{"compound": "O4SiZn2", "space_group": "Pbam", "system": "(010) surface, slab thickness = 14.0 Å", "method": "DFT (PBEsol)", "surface energy σ [J/m^2]": 0.99}
{"compound": "As3SeZr2", "space_group": "P4mm", "system": "V_Zr (q = 0) defect (next to 8 As and 1 Se), 24 atoms/cell", "method": "SCAN", "average DOS within approximately ±0.4 eV of the Fermi level [states/eV per atom]": 0.312}
{"compound": "CSSc2", "space_group": "P3m1", "method": "MACE-MPA-0 (machine-learned potential)", "atomic volume [Å^3/atom]": 19.2}
{"compound": "AlSe", "system": "free-standing 2D crystal", "method": "LAK", "IP [eV]": 6.18}
{"compound": "filled skutterudite Fe4LaSb12", "method": "DFT (PBEsol)", "remark": "doubtful", "average DOS within approximately ±0.4 eV of the Fermi level [states/eV per atom]": 0.357, "DOS spin polarization near E_F [%]": -33.09}
{"compound": "BiFSrTe2", "system": "Bi_Sr (q = 0) defect in a sheet, 20 atoms/cell", "method": "DFT (PBEsol)", "remark": "doubtful", "work function [eV]": 4.36}
{"compound": "HfSeTe3Zr", "space_group": "P3m1", "system": "Sb_Te defect (site 2 of 6), 1/18 substitution", "method": "optB88-vdW", "remark": "doubtful: it includes the strain energy of another functional's geometry", "substitution energy E_sub [eV]": 1.46}
{"compound": "NiSb2O4", "space_group": "P42/mbc", "system": "neutral Sb vacancy, 28-atom cell", "method": "r2SCAN+rVV10", "remark": "not the ground state", "total spin magnetic moment of the cell [μB]": 5.003, "largest atomic spin magnetic moment [μB]": 1.209}
{"compound": "MgO2Sn", "space_group": "P21/m", "system": "V_O (q = 0) defect (next to 4 Sn), 32 atoms/cell", "method": "HSE06@PBE", "calculated max. energy gap near E_F [eV]": 1.550, "calculated energy gap between occupied and unoccupied states [eV]": 1.550}
{"compound": "C6Nb2Ta3W", "space_group": "P-62m", "method": "PET-OMat-S (machine-learned potential)", "atomic volume [Å^3/atom]": 11.5}
{"compound": "TaWSe4", "system": "sheet", "method": "DFT (PBE)", "a-axis lattice constant [Å]": 3.406, "lattice parameter b [Å]": 5.904, "z_max − z_min of the atomic positions [Å]": 3.382}
{"compound": "Al3NiPt", "space_group": "Cm", "system": "N_i (q = 0) defect, biaxially strained by -0.5% in the (11-20) plane, cell of 30 atoms", "method": "DFT (PBEsol)", "average DOS within approximately ±0.4 eV of the Fermi level [states/eV per atom]": 0.252}
{"compound": "Hg5SeTe4", "space_group": "Cm", "system": "(010) surface, slab thickness = 4.6 Å", "method": "DFT (PBEsol)", "CBM depth below vacuum [eV]": 3.83}
{"compound": "Ga2S2Se", "space_group": "Cc", "system": "(010) surface, slab thickness = 6.6 Å", "method": "HSE06@PBE", "calculated E_g^dir [eV]": 2.946}
{"compound": "AsScSe2Te", "space_group": "R3m", "system": "Bi_Te defect, 1/7 substitution", "method": "PBE+D3(BJ)", "a-axis lattice constant [Å]": 3.866, "unit cell dimension c [Å]": 27.86, "average distance from the impurity site to the 3 nearest atoms [Å]": 2.822, "change in average atomic volume [%]": 0.001}
{"compound": "Ga2SeTe", "system": "free-standing 2D crystal, in-plane strain ε_xx = ε_yy = +0.5%", "method": "DFT (PBEsol)", "remark": "doubtful", "IP [eV]": 5.67}